fluorinated m-HfO2(001) with 7.6 bridging F/nm², Cl atom (bonded to B; one of 2 alike) of intact adsorbed BCl3, adsorbate coverage of 0.95 per nm² | r²SCAN ΔSCF on r²SCAN+rVV10 geometries (remark: its lab check passed, but had no case like this; one of several forms of this termination; the surface is metastable, as it has a lower form; partly dissociated, with a bond stretched by over 18%) | Cl 2p3/2 binding energy (referenced to the vacuum level of the adsorbate-free surface, calibrated to one measured line): 204.30 eV
the aqueous conversion of [Ru(C2H4NO2)(OH)3(H2O)] (octahedral, triplet, ligand bound by 1 amine N and 1 carboxyl O) to [Ru(C2H4NO2)(OH)3(H2O)2] (octahedral, singlet, ligand bound by 1 amine N), balanced by liquid water; ligand, in any protonation state: glycinate | ωB97M-V/SMD//B3LYP-D4 with no outer waters (remark: not checked against measurements) | standard Gibbs free energy change at 25 °C: 46.7 kJ/mol
p(2×2)-O/Ir(111) (0.25 ML, fcc hollow), C atom (bonded to 2 H, N and C) of intact adsorbed HNEtMe, adsorbate coverage of 0.98 per nm² | PBEsol ΔSCF on r²SCAN+rVV10 geometries (remark: its lab check passed, but had no case like this) | C 1s core-level binding energy relative to EF (calibrated against one experimental peak): 285.21 eV
bare CoSi2(111), ending in a Si-Co-Si trilayer, ordered monolayer of the phosphonic acid C6H7O3P (R-PO(OH)2 → RPO3H* + ½ H2, R = phenyl) | optB88-vdW on rev-vdW-DF2 geometries (remark: not checked against measurements; a small difference, which magnifies errors; at one density or more, a proton has passed between the heads, so the equation gives their average form; at one density or more, includes a rearrangement of the surface) | energy change per molecule added on taking the packing density from 3.28 to 4.10 per nm² (negative if energy is released): -2.6 eV
ligand redistribution MoO2F2(g) + SiH2I2(g) → MoO2FI(g) + SiH2FI(g) | transition-state theory with Eckart tunneling on r²SCAN-D4//ωB97X-D3(BJ) (remark: not checked against measurements) | decadic logarithm of the reaction rate constant in cm³ per molecule per second at 100 °C in the high-pressure limit: -21.1 | decadic logarithm of the reaction rate constant in cm³ per molecule per second at 200 °C in the high-pressure limit: -19.9 | decadic logarithm of the reaction rate constant in cm³ per molecule per second at 300 °C in the high-pressure limit: -19.0 | decadic logarithm of the reaction rate constant in cm³ per molecule per second at 400 °C in the high-pressure limit: -18.4
α-cristobalite SiO2(101) surface with 4.9 single silanol groups per nm², Si atom (in C8H23OSb2Si2; bonded to 3 C and Sb; one of 2 alike) of the adsorbed product of the step O-Sb(OEt)2* + Sb(SiMe3)3 → O-Sb(OEt)(Sb(SiMe3)2)* + SiMe3(OEt) (earlier: Sb(OEt)3 binds at O-H and loses OEt as EtOH), adsorbate coverage of 0.61 per nm² | r²SCAN on r²SCAN+rVV10 geometries (remark: the product may have lower forms) | ground-state q_Bader(Si): 2.25 e | difference between the highest and lowest initial-state Si 2p3/2 shifts of like atoms: 0.07 eV
4-layer GaSe stack in AbbA BccB CaaC AccA stacking order, stacking order: bottom → top, anions: uppercase | LDA (remark: not checked against measurements) | vertical distance between the adjacent surface atomic planes of layers 1 and 2, counted from the bottom: 3.097 Å | vertical distance between the adjacent surface atomic planes of layers 2 and 3, counted from the bottom: 3.096 Å | vertical distance between the adjacent surface atomic planes of layers 3 and 4, counted from the bottom: 3.144 Å
hexagonal La2O3, Sn_La, net magnetization 0 μB (q = +1), 1 μB (q = 0), metastable geometry for q = 0 | HISS (remark: one charge is never the lowest (negative U); such values missed their lab check) | vertical defect-to-conduction-band transition energy, initial charge 0: 4.19 eV
stibnite Sb2S3, Sn_S, 4c Wyckoff site, 3 Sb neighbors, mean distance 2.75 Å | DD-RSH-CAM | nearest-neighbour Sn–S distance, charge state 0: 2.59 Å | displacement of Sn from the lattice site in charge state 0: 0.74 Å | nearest-neighbour Sn–Sb distance, charge state -2: 2.84 Å | displacement of Sn from the lattice site in charge state -2: 0.27 Å
IrCl3 adsorbed on Si-terminated IrSi(011) (axes b < a < c) precovered with 3.8 N(CH3)2 per nm², periodic surface cell of 1.57 square nanometres | optB88-vdW//rev-vdW-DF2 (remark: the same calculation in rev-vdW-DF2 missed its lab check on clean surfaces; the layer rearranges into a higher form than its reference, and a lower one may exist; an adsorbed state may be short-lived; it may split as it lands; a bond is so stretched that an adsorbate may be little more than its pieces) | weakening of adsorption relative to the clean surface (positive if weaker): 0.49 eV
amorphous multicomponent oxide with In, Ga and Zn cations in a mole ratio of 1:3:2, Ga atom (bonded to 4 O; 3.66 Å from the defect) at an O vacancy (charge 0; the missing O was bonded to 3 Ga; nearest metals Ga at 1.6 Å, Ga at 2.5 Å, Zn at 2.6 Å, Ga at 2.6 Å and Ga at 3.3 Å) | r²SCAN (remark: such values missed their lab check; a learned potential made the glass) | NQCC C_Q for Ga-71: 9.1 MHz | quadrupole asymmetry parameter η: 0.15
short-circuited Ru(0001)/wurtzite AlN(0001)/Ru(0001) capacitor, 8 cation planes thick, hcp Ru strained to fit the film, abrupt single-domain model, with 1/3 H added for each outermost cation at its top interface, polarized away from the top interface, at the interface that the polarization points away from | r²SCAN+rVV10 (remark: not checked against measurements) | area-normalised count of contacts from film hydrogen to electrode ruthenium: 12.0 per nm² | minimum distance between H in the film and Ru in the electrode: 1.74 Å | average H–Ru contact length (H in the film, Ru in the electrode): 1.74 Å | area-normalised count of contacts from film nitrogen to electrode ruthenium: 12.0 per nm² | minimum distance between N in the film and Ru in the electrode: 2.21 Å | average N–Ru contact length (N in the film, Ru in the electrode): 2.22 Å
Pt2Al3 (space group P-3m1), free-standing 0.81 nm diameter [0001] nanowire, 17 atoms per repeat, as Al10Pt7, 300 K, current along the wire | PBEsol on rescaled r²SCAN geometries (remark: not checked against measurements) | ballistic conductance Gb: 4.82 G₀ | Sharvin conductance per unit area: 0.717 ×10¹⁵ S/m² | per-area ballistic conductance ratio (G/A)/(G/A)_bulk: 2.17 | fraction of bulk conductivity at the same constant scattering time: 1.36
gaseous Cr(OHCH2O)(OH)Cl2 | ωB97X-D3(BJ) | dipole moment μ: 4.20 D
Sn monomer on bare TiC(100) | transition-state theory on r²SCAN+rVV10 (remark: this method missed its lab check on barriers; only a scale, as the barrier is under 3 kT) | k_hop per path along the easiest direction (T = 25 °C): 1.1e+11 s⁻¹ | k_hop per path along the easiest direction (T = 100 °C): 1.8e+11 s⁻¹ | k_hop per path along the easiest direction (T = 250 °C): 3.5e+11 s⁻¹ | k_hop per path along the easiest direction (T = 400 °C): 5e+11 s⁻¹
dissociation of adsorbed CH3CH(CH3)OH into adsorbed CH3CH(CH3)O and H on Si/Ti-terminated C54 TiSi2(131) (a < b < c setting) | optB88-vdW//rev-vdW-DF2 (remark: the same calculation in rev-vdW-DF2 missed its lab check) | ETS − EIS, with the adsorbed reactant as initial state: 0.50 eV | TS energy vs. gas-phase reactant: -1.06 eV
MgF2(110), ligand transfer F* + AlCl(CH3)2 → CH3* + AlFCl(CH3), which hands CH3 to a top Mg atom (originally bonded to 5 F; already with 1 CH3 in place of as many F), in-plane supercell area: 1.58 nm2 | r²SCAN+rVV10 (remark: not checked against measurements; the ligand ends on another atom) | overall reaction energy, separated reactants to separated products: 1.03 eV
homogeneous gas-phase protolytic reaction between GeCl4 and (CH3)2NNH2 producing GeCl3NHN(CH3)2 and HCl | transition-state theory with Eckart tunneling on ωB97M-V//ωB97X-D3(BJ) (remark: this method missed its lab check on rates) | log10 of the fraction of collisions leading to reaction at 100 °C (high-pressure limit): -13.7 | log10 of the fraction of collisions leading to reaction at 200 °C (high-pressure limit): -12.1 | log10 of the fraction of collisions leading to reaction at 300 °C (high-pressure limit): -11.0 | log10 of the fraction of collisions leading to reaction at 400 °C (high-pressure limit): -10.2
Au diffusion along the Cu(111)/N-terminated WC-type TaN(0001) coincidence interface, surface cell ratio 4:3, misorientation 30°, ε1 = -0.6% and ε2 = -0.6% in TaN | RPBE (remark: the same calculation in r2SCAN missed its lab check; an idealized interface) | activation energy for diffusion along [-101] (including any defect formation energy): 1.54 eV | activation energy for diffusion along [1-21] (including any defect formation energy): 1.54 eV | activation energy in the easiest direction minus the bulk value: -0.03 eV | segregation-corrected activation energy difference, Qgb + E_seg − Q_bulk (easiest direction): -0.09 eV
Si3H8 on Si-terminated tetragonal WSi2(112) at an initial Si adatom coverage of 14.5 × 10¹⁴ cm⁻², periodic surface cell of 1.24 square nanometres | RPBE//rev-vdW-DF2 (remark: the same calculation in rev-vdW-DF2 missed its lab check on clean surfaces; the surface itself rearranges; the layer rearranges into a lower form than its reference; an adsorbed state may be short-lived; the search may have missed a lower arrangement of the layer) | adsorption energy E_ads (negative = bound): 0.13 eV | weakening of adsorption relative to the clean surface (positive if weaker): -0.15 eV
amorphous phase of TiSi2O6, reaction Si-O + NH3 → Si-NH2 + H-O of one molecule with one Si-O bond, at one 1.64 Å bond chosen for a low-energy saddle point, where the Si under attack has 4 O neighbours and the leaving O has 1 Si and 1 Ti, its other bond lying at 140° to this one | r²SCAN+rVV10 (remark: this method missed its lab check on reaction energies; a learned potential made the glass; the search is unsure in glasses with a metal) | reaction energy ΔE referenced to the isolated molecule and the bare glass, negative if favorable: -0.70 eV
diffusion of the pair of substitutional Cl and a vacancy on Si sites along the coincidence interface of C54 TiSi2(001) with Si-terminated 3C-SiC(111), surface cells 3:7, twist θ = 10.7°, ε(SiC) = 1.6% and 1%, a < b < c | RPBE (remark: the same calculation in r2SCAN missed its lab check; an idealized interface) | defect segregation energy, E_seg, from the TiSi2 bulk to the boundary (negative for attraction): -2.79 eV
hafnon (HfSiO4), Si_Hf-Ti_Hf, charge +1, spin 1/2, about C1 symmetry, nucleus: Si with 4 O at 1.56 to 1.68 Å, 1.68 Å from the atom with the most spin | HSE (remark: the isotropic part lacks core polarization) | smallest-magnitude principal value of the ²⁹Si hyperfine tensor: 25.5 MHz | ²⁹Si principal hyperfine coupling constant (intermediate in magnitude): 27.4 MHz | largest-magnitude principal value of the ²⁹Si hyperfine tensor: 28.3 MHz
tellurantimony (Sb2Te3), Bi_Te, 6c Wyckoff site, 3 Sb neighbors, mean distance 3.00 Å | r²SCAN+rVV10 | Bader charge on Bi for defect charge state q = -1: 0.14 e